First-principles data

rhodium aluminide (space group Pm-3m, #221), V_Al–P complex, P next to 8 Rh and 6 Al
functional: r2SCAN
nearest P–Rh separation: 2.51 Å
nearest P–Al separation: 3.04 Å
distance from P to the nearest ideal Al lattice site (vacant): 0.00 Å